Simulation summary

ordered Sn0.5Ge0.5O2 (100) (I-4m2, no. 119), 3.9 Å thick film by DFT-PBEsol -> electron affinity 5.3 eV
ordered In0.5Ga0.5Se (R3m, no. 160), freestanding sheet, layer count 4 by r2SCAN+D4 (remark: doubtful) -> electron affinity 4.2 eV
K2PtCl6-type Rb2TeCl6 (111), 12.2 Å thick film by HSE06@PBE -> electron affinity 3.2 eV
BiSbI6 (R3), sheet, 1 layer by PBE+D3 -> electron affinity 3.9 eV
ordered In0.4Ga0.6P0.4As0.6 (010) (Imm2, no. 44), 4.1 Å thick film by LAK -> electron affinity 3.6 eV
ordered Sn0.5Ge0.5 (001) (Pmma, no. 51), hydrogen-terminated film, 12.5 Å thick by DFT-r2SCAN -> electron affinity 4.7 eV
BSb, (110)-cut slab, ~8 Å thick, outermost Sb replaced by P by DFT-r2SCAN -> electron affinity 4.7 eV
Ga2O3, (100)-cut slab, approximately 12 Å thick by DFT-PBEsol -> electron affinity 4.9 eV